Calculated properties

Formula & Space group & Method & Result \\
\hline
AlCu4Mn & Cmmm & DFT (r2SCAN) & manganese 3d density of states at the Fermi energy per eV per manganese atom 0.31; copper 3d density of states at the Fermi energy per eV per copper atom 0.073; aluminum 3p density of states at the Fermi energy per eV per aluminum atom 0.35 \\
Ni3Pt2Ga2 & C2/m & DFT (r2SCAN) & nickel 3d density of states at the Fermi energy per eV per nickel atom 0.93; platinum 5d density of states at the Fermi energy per eV per platinum atom 0.33; gallium 4s density of states at the Fermi energy per eV per gallium atom 0.072; gallium 4p density of states at the Fermi energy per eV per gallium atom 0.19 \\
CaLa5Mg6 & Cmmm & DFT (r2SCAN) & calcium 3d density of states at the Fermi energy per eV per calcium atom 0.72; lanthanum 5d density of states at the Fermi energy per eV per lanthanum atom 1.57; lanthanum 4f density of states at the Fermi energy per eV per lanthanum atom 0.14 \\
C15 NbCo2 & Fd-3m & DFT (r2SCAN) & niobium 4d density of states at the Fermi energy per eV per niobium atom 0.70; cobalt 3d density of states at the Fermi energy per eV per cobalt atom 0.60 \\
Al4Au3Sr2Si & P-4m2 & DFT (r2SCAN) & strontium 4d density of states at the Fermi energy per eV per strontium atom 0.52; gold 5d density of states at the Fermi energy per eV per gold atom 0.089; aluminum 3p density of states at the Fermi energy per eV per aluminum atom 0.45; silicon 3p density of states at the Fermi energy per eV per silicon atom 0.30 \\
LaAg2In & P63/mmc & DFT (r2SCAN) & lanthanum 5d density of states at the Fermi energy per eV per lanthanum atom 1.38; lanthanum 4f density of states at the Fermi energy per eV per lanthanum atom 0.11; silver 4d density of states at the Fermi energy per eV per silver atom 0.065; indium 5s density of states at the Fermi energy per eV per indium atom 0.028; indium 5p density of states at the Fermi energy per eV per indium atom 0.74 \\
La2Rh2Pd & Immm & DFT (r2SCAN) & lanthanum 5d density of states at the Fermi energy per eV per lanthanum atom 0.23; lanthanum 4f density of states at the Fermi energy per eV per lanthanum atom 0.021; rhodium 4d density of states at the Fermi energy per eV per rhodium atom 0.35; palladium 4d density of states at the Fermi energy per eV per palladium atom 0.31 \\
Sn4AuPd3Y2 & P-4m2 & DFT (r2SCAN) & yttrium 4d density of states at the Fermi energy per eV per yttrium atom 0.67; palladium 4d density of states at the Fermi energy per eV per palladium atom 0.21; gold 5d density of states at the Fermi energy per eV per gold atom 0.10; tin 5s density of states at the Fermi energy per eV per tin atom 0.064; tin 5p density of states at the Fermi energy per eV per tin atom 0.35 \\